Computed values

Task: estimate the HSE06 on r2SCAN+rVV10 geometries result for orthorhombic antipolar Hf$_{0.5}$Zr$_{0.5}$O$_{2}$ (space group No. 61, Pbca) containing germanium on 6.25% and titanium on 6.25% of its cation sites (fully relaxed Hf$_{14}$Zr$_{14}$Ge$_{2}$Ti$_{2}$O$_{64}$ supercell, one special quasi-random structure) (remark: not checked against measurements).
Answer: energy relative to the polar Pca21 phase 34.3 meV per formula unit

Task: estimate the rev-vdW-DF2 result for CH3CH2I adsorbed on Rh(111) precovered with 9.9 F per nm² (1.01 nm² cell) (remark: this method missed its lab check on clean surfaces).
Answer: adsorption energy (negative if bound) -1.69 eV and change in adsorption energy from the clean surface (positive if weaker) -0.36 eV

Q: What does DD-r2SCAN + one-dimensional multiphonon theory with HSE06 coupling give for a Mg–Mg defect pair (Mg$_{\mathrm{Si}}$–Mg$_{\mathrm{Si}}$) in 4H-SiC [#186] (h and k Si sites, moment 5 μB for q = +1 and 4 μB for q = 0, metastable structure for q = 0) (remark: the spin is unsure; the carrier changes its orbital on the way; such values missed their lab check badly, and real capture can be far faster)?
A: The direct multiphonon capture cross-section at 300 K (hole capture at charge 0) is 8.8e-15 cm².

Q: What does HSE06 hybrid DFT give for a Mg–vacancy defect pair (Mg$_{\mathrm{In}}$–V$_{\mathrm{In}}$) in bixbyite In$_{2}$O$_{3}$ [#206] (lowest-energy configuration for each charge state) (remark: the supercell may bias an open shell's anisotropy; not checked against measurements)?
A: The lowest principal value of the elastic dipole (positive if it expands the crystal) (charge -1, Fermi level at the valence band top) is -7.3 eV, the middle principal value of the elastic dipole (positive if it expands the crystal) (charge -1, Fermi level at the valence band top) is 0.6 eV and the highest principal value of the elastic dipole (positive if it expands the crystal) (charge -1, Fermi level at the valence band top) is 2.2 eV.

Q: What does r2SCAN meta-GGA give for Sc on the Al site (Sc$_{\mathrm{Al}}$) in GaAl$_{3}$P$_{4}$ [#215] (ordered phase of the alloy)?
A: The Bader charge of the Sc atom (defect charge 0) is 1.72 e.

Q: What does optB86b-vdW on r2SCAN geometries give for a neutral vacancy on the Al sublattice (V$_{\mathrm{Al}}$) in OsAl [#221] (remark: not checked against measurements; the vacancy reconstructs)?
A: The formation energy (against bulk Al) is 2.98 eV.

Q: What does PBEsol on r2SCAN geometries give for Mn on the Rh site (Mn$_{\mathrm{Rh}}$) in RhAl [#221] (remark: not checked against measurements)?
A: The solution energy (against bulk Mn and bulk Rh) is 1.55 eV.

Task: estimate the ωB97X-D3(BJ) result for BH$_{2}$Br + H$_{2}$ → BH$_{3}$ + HBr (gas-phase protonolysis).
Answer: activation entropy at 298 K and 1 bar (from separated reactants, singlet path) -113.6 J/(mol K) and zero-point contribution to the activation enthalpy (from separated reactants, singlet path) 13.3 kJ/mol

Task: estimate the HSE06-D3(BJ)//r2SCAN+rVV10 result for the reaction NH3(g) + CH3* → NH2* + CH4(g) (exchange with a surface group; the molecule's H atom bonds to the surface group's C atom, and the rest of the molecule stays on the surface) at a surface Ga atom on otherwise clean GaN(10$\bar{1}$0) with one Sc atom in the nearest like top site that isn't bonded to the site (neighbouring N capped by H, 1.32 nm² simulation cell) (remark: not checked against measurements).
Answer: adsorption energy before reaction (negative if bound) -1.60 eV, reaction energy (from the separated reactants to the separated products) -1.09 eV, reaction energy (from the separated reactants to the adsorbed products, before desorption) -1.48 eV and desorption energy of the gaseous product 0.39 eV

Task: estimate the r2SCAN meta-GGA result for a Ge dangling bond (backed by two Si and one Ge) with added OH near the interface of SiO2 on relaxed Si0.75Ge0.25(001) (within Si$_{0.75}$Ge$_{0.25}$, 0.9 Å from interface no. 1) (remark: one site in one model; one charge is only metastable; a lower structure may be missing; the passivant also bonds to other atoms; a lower electronic state wasn't relaxed; its rebonding leaves an atom further out short of a bond; the same calculation in HSE06 missed its lab check).
Answer: transition level above valence band of Si0.75Ge0.25 (+2/+1) -0.19 eV and transition level above valence band of Si0.75Ge0.25 (+2/0) -0.40 eV

Task: estimate the r2SCAN+rVV10 result for an isolated Mo adatom on Pt(111) covered with 0.25 ML of I (remark: this method missed its lab check on metal adatoms; functionals disagree on its spin; the slab's magnetism may be an artefact; the added element's arrangement is assumed).
Answer: adsorption energy from the free atom (negative if bound) -5.438 eV

Q: What does optB88-vdW//rev-vdW-DF2 give for AlH$_{2}$I* → AlHI* + H* on Al/Cu-terminated η2-CuAl(001) (axes b < c < a) (remark: the same calculation in rev-vdW-DF2 missed its lab check; a lower path, on which other bonds change too, may exist; the barrier may be too low, as DFT didn't follow the whole path)?
A: The activation barrier from the adsorbed reactant is 0.83 eV and the energy of the transition state relative to the gas-phase reactant is -1.41 eV.